Calculated properties

α-cristobalite SiO2(101) (4.9 single silanols per nm²) with adsorbed H2O, non-dissociative adsorption, θ = 0.61 nm⁻² by HSE06-D3//r2SCAN+rVV10 (remark: the same calculation in r2SCAN+rVV10 missed its lab check) -> energy of adsorption, negative when adsorption is favorable -0.72 eV